DFT results

Within r2SCAN+rVV10, the reaction F* + MoOCl4 → Cl* + MoOFCl3 on amorphous SiO₂ with 4.1 × 10¹⁴ F atoms/cm² (supercell area of 1.45 nm²) (remark: one patch of a glass that a learned potential made; the slab has a lower form) is found to have a Mo-F distance at the transition state (a bond that the reaction forms) of 2.00 Å, a Cl-Si distance at the transition state (a bond that the reaction forms) of 2.12 Å, a F-Si distance at the transition state (a bond that the reaction breaks) of 2.16 Å, a Mo-Cl distance at the transition state (a bond that the reaction breaks) of 2.76 Å, a lower bound on the transition state's imaginary frequency of 88 cm-1 and a zero-point correction to the transition-state energy (relative to the separated reactants) of 0.00 eV.